DFT results

NaZn2AlSeS3 (Cm) by PBEsol -> VRH shear modulus G 19.46 GPa, isotropic Young's modulus in the Voigt–Reuss–Hill (VRH) scheme 52.55 GPa, maximum zone-centre phonon frequency ω_max of the modelled cell 435.8 1/cm, Hill-averaged Poisson ratio 0.350, isotropic aggregate VP 4.965 km s⁻¹, transverse elastic wave velocity in the polycrystal 2.386 km s⁻¹
Ba6Sn3Al2In (Cm) by PET-OMat-S (machine-learned potential) -> VRH shear modulus G 6.45 GPa, isotropic Young's modulus in the Voigt–Reuss–Hill (VRH) scheme 16.90 GPa, maximum zone-centre phonon frequency ω_max of the modelled cell 244.6 1/cm, Ba2SnAl–Ba2SnIn mixing energy (R3m endmembers as reference) 2.332 meV per atom, Hill-averaged Poisson ratio 0.310, isotropic aggregate VP 2.369 km s⁻¹
MgAs4 (P21/c) by PBEsol -> VRH shear modulus G 26.66 GPa, isotropic Young's modulus in the Voigt–Reuss–Hill (VRH) scheme 67.70 GPa, maximum zone-centre phonon frequency ω_max of the modelled cell 293.1 1/cm, Hill-averaged Poisson ratio 0.270, isotropic aggregate VP 4.255 km s⁻¹, transverse elastic wave velocity in the polycrystal 2.388 km s⁻¹
Ti4Hf2Ir4Co2Al3Ga (Fmm2) by PET-OMat-S (machine-learned potential) (remark: doubtful: it relaxed to a cell whose proportions differ from the given one's by over 8%) -> VRH shear modulus G 50.05 GPa, isotropic Young's modulus in the Voigt–Reuss–Hill (VRH) scheme 136.2 GPa, maximum zone-centre phonon frequency ω_max of the modelled cell 394.6 1/cm, Ti2HfIr2CoAl2–Ti2HfIr2CoGa2 mixing energy (P-4m2 endmembers as reference) 0.492 meV per atom, Hill-averaged Poisson ratio 0.361, isotropic aggregate VP 4.604 km s⁻¹
B1 ScN by r2SCAN -> VRH shear modulus G 168.4 GPa, isotropic Young's modulus in the Voigt–Reuss–Hill (VRH) scheme 400.0 GPa, elastic stiffness constant C11 419.0 GPa, elastic stiffness constant C12 110.4 GPa, elastic stiffness constant C44 178.6 GPa, Hill-averaged Poisson ratio 0.187
Al8P5BiAs2 (Pm) by PBEsol -> VRH shear modulus G 40.13 GPa, isotropic Young's modulus in the Voigt–Reuss–Hill (VRH) scheme 102.3 GPa, maximum zone-centre phonon frequency ω_max of the modelled cell 437.4 1/cm, Al8P5As3–Al8P5Bi3 mixing energy (Pm endmembers as reference) 9.178 meV per atom, Hill-averaged Poisson ratio 0.274, isotropic aggregate VP 6.148 km s⁻¹
Sc4SbTeS2 (P2/m) by PET-MAD-S 1.6 (machine-learned potential) -> VRH shear modulus G 47.41 GPa, isotropic Young's modulus in the Voigt–Reuss–Hill (VRH) scheme 118.7 GPa, maximum zone-centre phonon frequency ω_max of the modelled cell 329.5 1/cm, Hill-averaged Poisson ratio 0.251, isotropic aggregate VP 5.432 km s⁻¹, transverse elastic wave velocity in the polycrystal 3.130 km s⁻¹
Y3Sc4N7 (I4mm) by PBEsol -> VRH shear modulus G 141.2 GPa, isotropic Young's modulus in the Voigt–Reuss–Hill (VRH) scheme 338.2 GPa, elastic stiffness constant C11 374.1 GPa, elastic stiffness constant C12 91.85 GPa, elastic stiffness constant C13 91.47 GPa